Simulation summary

compound  symmetry  system  theory  result
Ti3Rh6In2Sn intermetallic  Immm, orthorhombic  -  r2SCAN  density of states within about 0.4 eV of the Fermi energy 0.410 states/eV per atom
TaNbSe  P4mm  P4mm order with 54% unlike pairs  rVV10  density of states within about 0.4 eV of the Fermi energy 0.626 states/eV per atom
Ru6Co6CuNi3 intermetallic  Fmm2, orthorhombic  -  BEEF-vdW  magnetic moment per atom 0.76 μ_B/atom
Ba3ZrTi2O9 (barium zirconium titanium oxide)  Amm2, orthorhombic  12 GPa  evGW0@r²SCAN  calculated band gap 4.12 eV